First-principles data

Q: What does optB88-vdW//rev-vdW-DF2 give for the surface reaction SiH3Cl_ad → SiH3_ad + Cl_ad on Si-terminated MoSi2(112) (tetragonal phase) in the presence of 16.9 coadsorbed F per nm² (surface cell area 1.24 nm²) (remark: the same calculation in rev-vdW-DF2 missed its lab check on clean surfaces' barriers; the layer has a lower arrangement that the search missed; the surface itself rearranges; may include a further rebuilding of the surface)?
A: The ETS − E(gas-phase reactant) is 2.43 eV and the ΔEa,app (covered − clean), with gas-phase reference states is 2.42 eV.

Q: What does PBEsol give for Al on Ni sites at the coincidence-matched interface of N-terminated wurtzite AlN(000-1) with NiAl(110) (8:11 surface-cell coincidence at 12.4° rotation, AlN strained by 3.7% and -2.7%, one antisite atom per 0.93 nm²) (remark: not checked against measurements; an idealized interface, with no sites tried inside the AlN)?
A: The segregation energy at the most stable site, relative to a substitutional site in bulk NiAl (negative = favorable segregation) is -2.20 eV.

Task: estimate the HSE06 result for a nearest-neighbor C_N–P_Si pair in Si2N2O (space group #36) (charge -1, spin 1/2, about C1 symmetry, nucleus: C with 1 P at 1.71 Å and 2 Si at 1.77 Å, part of the defect, 1.71 Å from the atom with the most spin) (remark: this charge is never the stable one).
Answer: smallest-magnitude principal value of the ¹³C hyperfine tensor 4.81 MHz, intermediate-magnitude principal value of the ¹³C hyperfine tensor 5.00 MHz, ¹³C hyperfine principal value Azz (largest in magnitude) 10.1 MHz and core contribution to A_iso(¹³C) -0.97 MHz

Q: What does HSE06 ΔSCF on r²SCAN+rVV10 geometries give for an O atom (bonded to H and O, and to Ga of the surface) of intact adsorbed H2O2 on pristine GaAs (110) facet (adsorption density 0.74 nm⁻²) (remark: not checked against measurements; at best metastable, as a reacted form is lower; less sure, as electrons probably drifted into a level that the hole pulls down)?
A: The O 1s binding energy shift relative to the O atom bonded to H and O in gas-phase H2O2 is -1.83 eV.

Q: What does r²SCAN give for GaN (space group F-43m) (in tension along [111], other stresses relaxed)?
A: The transverse strain ε_[1-10] under an applied tensile strain of 13.6% is -1.2 %, the transverse strain ε_[1-10] under an applied tensile strain of 15% is -1.2 % and the transverse strain ε_[1-10] under an applied tensile strain of 17.5% is -0.9 %.

Q: What does HSE06 on r²SCAN geometries give for a hydroxyl's O at an O vacancy holding two H (charge +2) in amorphous In-Ga oxide (In:Ga = 2:1) (remark: such values missed their lab check; a learned potential made the glass; some sites include a lasting rearrangement of the glass)?
A: The mean abs(C_Q) of ¹⁷O over 8 sites is 5.54 MHz, the lower end of the range of ¹⁷O C_Q magnitudes across 8 sites is 3.27 MHz, the largest absolute ¹⁷O NQCC (C_Q) of 8 oxygen sites is 6.47 MHz and the 1σ variation over 8 sites in the unsigned ¹⁷O NMR quadrupolar coupling C_Q is 1.02 MHz.

Task: estimate the r²SCAN result for a defect pair of vanadium on a lattice site and the vacancy in Ag (space group #225) (at the global minimum of its migration energy profile) (remark: a rival form or path lies close; the same calculation in PBEsol missed its lab check).
Answer: principal value of the isotropic elastic dipole tensor, P (positive = expansive) -4.0 eV

Task: estimate the rev-vdW-DF2 result for an ordered monolayer of the aminosilane C10H12F5NSi (O-H* + R-SiMe2(NMe2) → O-SiMe2R* + HNMe2, R = pentafluorophenyl) on hydroxylated α-quartz SiO2(0001) (9.7 geminal silanols/nm²) (areal density 2.44 nm⁻², 2-molecule supercell) (remark: not checked against measurements).
Answer: monolayer formation energy per molecule from the uncoated substrate and the vapor (negative values favorable) -0.56 eV and reaction energy per unit area relative to the uncoated surface and gas-phase molecules (negative = favorable) -1.4 eV/nm²

Task: estimate the rev-vdW-DF2 result for *WI2 → *WI + *I over W(110) (remark: this method missed its lab check; a bond is so stretched that an adsorbate may be little more than its pieces; the barrier may be too low, as DFT didn't follow the whole path; the top lies below the separated reactants or products).
Answer: activation energy from the adsorbed reactant 0.14 eV

Task: estimate the r²SCAN result for an In atom (neighbours O at 2.07, 2.08, 2.16, 2.18, 2.51 and 2.60 Å; nearest metal Zn at 3.01 Å; 6.13 Å from the defect) at an O vacancy holding one H (charge 0; as H on metal; the missing O was bonded to 3 In; nearest metals In at 1.9 Å, In at 2.3 Å, In at 2.8 Å, In at 3.1 Å and Ga at 3.1 Å) in amorphous In-Ga-Zn oxide (In:Ga:Zn = 4:1:1) (remark: not checked against measurements; a learned potential made the glass; the structure isn't a minimum in HSE06; this method's Ga and In couplings were 30 to 70% too small in two measured radicals; the isotropic part lacks core polarization; this form is never the stable one in HSE06).
Answer: isotropic hyperfine constant A_iso of ¹¹⁵In 88.4 MHz, ¹¹⁵In hyperfine coupling tensor principal component (smallest in magnitude) 86.3 MHz, ¹¹⁵In HFCC (intermediate-magnitude principal component) 86.7 MHz and strongest principal hyperfine coupling to the indium-115 nucleus 92.3 MHz

Q: What does r²SCAN give for Co on La's site in hexagonal La2O3 (space group P-3m1) (net spin 3 μB at charge -1 and 2 μB at charge -2, in a metastable form at charge -1) (remark: it has rearranged away from the named sites)?
A: The total mass-weighted distortion ΔQ (-1/-2) is 2.70 amu^½ Å and the largest atom displacement on changing charge state, -1/-2 is 0.22 Å.

Q: What does r²SCAN with HSE06 band edges give for Si_i in ordered In0.25Al0.75As (space group #215) (atomically ordered alloy, growth limit most favourable to defect formation, silicon chemical potential of 0 eV measured from the element) (remark: a lower state may be missing; an unsure finite-size correction; not checked against measurements)?
A: The defect formation energy ΔHD,q (q = +3, EF = EV) is 1.79 eV.

Q: What does HSE06 (partly with r²SCAN force constants) + T-matrix and Boltzmann transport give for Nb on In's site in zinc-blende InAs (space group F-43m) (charge +1, 1 unpaired electron, no free-carrier scattering, 1e20 defects/cm³) (remark: the same calculation in r2SCAN missed its lab check on dopants that give free carriers; the defect's scattering is probably a little low; leaves out scattering by the defect's spin or reorientation; from a small supercell, whose images affect the defect strongly)?
A: The lattice contribution to thermal conductivity at 300 K including boundary scattering with Lb = 20 nm is 2.84 W/m·K, the lattice contribution to thermal conductivity at 300 K including boundary scattering with Lb = 100 nm is 5.76 W/m·K and the lattice contribution to thermal conductivity at 300 K including boundary scattering with Lb = 1000 nm is 10.9 W/m·K.

Task: estimate the r²SCAN+rVV10//rev-vdW-DF2 result for the formation of Al(N(CH3)2)3Cl* and Ti(CH3)Cl2* from Al(N(CH3)2)3* and Ti(CH3)Cl3* on the Al termination of Al3Ti(110) (remark: the same calculation in rev-vdW-DF2 missed its lab check).
Answer: activation energy Ea (reference: reactants adsorbed separately) 1.47 eV

Q: What does r²SCAN on HSE06 geometries give for a nearest-neighbor Ag_Zn–In_Zn pair in wurtzite ZnO (charge +1, spin 1/2, about C1 symmetry, nucleus: O with 3 Zn at 1.94 to 1.99 Å and 1 Ag at 2.06 Å, 2.06 Å from the atom with the most spin)?
A: The CQ(¹⁷O) is -1.91 MHz and the Voronoi atomic spin population ρ is 0.148 electrons.

Q: What does r²SCAN give for an extra Ga atom in amorphous Ru50Zr50 (relaxed from the largest voids, mean over sites) (remark: not checked against measurements; a learned potential made the glass)?
A: The solution energy referenced to bulk Ga is -0.60 eV and the saddle-point energy of the lowest-barrier hop relative to bulk Ga is 0.52 eV.

Q: What does r²SCAN+rVV10 give for Cr_1 on clean AlN(10-10) (remark: this method missed its lab check on metal adatoms)?
A: The adsorption energy relative to the free atom (negative = bound) is -1.916 eV.

Task: estimate the CCSD(T)//ωB97X-D3(BJ) result for the gas-phase ligand-exchange reaction WH2Br3 + SiH4 → WH3Br2 + SiH3Br (remark: not checked against measurements; strong spin-orbit coupling is left out; its basis overbinds saddles with such heavy atoms, so the barrier is probably too low).
Answer: enthalpic barrier at 298 K from infinitely separated reactants along the doublet reaction path 59.0 kJ mol⁻¹

Task: estimate the PBE0-D3(BJ)//ωB97X-D3(BJ) result for the reactant complex of the gas-phase ligand exchange ReF6 + TiCl4 → ReClF5 + TiCl3F (doublet) (remark: not checked against measurements; strong spin-orbit coupling is left out).
Answer: enthalpy minus the summed enthalpies of the isolated reactants, all at 298 K -7.1 kJ mol⁻¹

Q: What does HSE06 on r²SCAN geometries give for an O atom (bonded to 3 In and 1 Ga; 3.17 Å from the defect) at an O vacancy holding two H (charge 0; as two H on metals; the missing O was bonded to 4 In; nearest metals In at 2.1 Å, In at 2.2 Å, In at 2.4 Å, In at 2.6 Å and In at 3.8 Å) in a-InGaZnO (In:Ga:Zn = 3:1:1) (remark: such values missed their lab check; a learned potential made the glass; the structure isn't a minimum in HSE06; the sign means little, as η is near 1)?
A: The C_Q(¹⁷O) is -1.72 MHz.

Q: What does PBEsol give for diffusion of H along the Σ9 (114)[1-10] symmetric tilt grain boundary of fcc Rh (remark: the same calculation in r2SCAN missed its lab check)?
A: The substitutional hydrogen energy relative to the most stable hydrogen state there is 1.34 eV and the energy difference between interstitial H and the most stable state of H there is 0.00 eV.

Q: What does r²SCAN on HSE06 geometries give for Os_Ga in ZnGaInO4 (space group #10) (Ga and Zn ordered in rows, charge 0, spin 3/2, about Cs symmetry, nucleus: O with 1 Ga at 1.84 Å, 1 Os at 1.96 Å and 1 Zn at 2.03 Å, 1.96 Å from the atom with the most spin, mean of 2 alike) (remark: in a test radical the isotropic part was over 25% off the all-electron value)?
A: The ¹⁷O Fermi contact term is -19.3 MHz and the uniaxial hyperfine constant b of the oxygen-17 nucleus (A∥ = a + 2b) is 3.43 MHz.

Q: What does CCSD(T)//ωB97X-D3(BJ) give for the gas-phase dissociative ionization e⁻ + NiCl2(NCMe) → NiCl2 + MeCN⁺ + 2 e⁻ (NCMe: acetonitrile) (remark: not checked against measurements)?
A: The thermochemical threshold at 0 K is 13.12 eV.

Task: estimate the PBEsol on r²SCAN geometries result for dissolved Rh in TaN (space group P-62m) (rich limits set by the pure elements or spontaneous vacancies, ignoring other compounds) (remark: the same calculation in r2SCAN missed its lab check; may not be converged with the cell's size; this route is in doubt).
Answer: activation energy for Ta-vacancy-mediated diffusion at equilibrium under Ta-rich conditions, referenced to the most stable site 6.59 eV and Q (V_Ta mechanism, equilibrium, N-rich, from the most stable site) 3.90 eV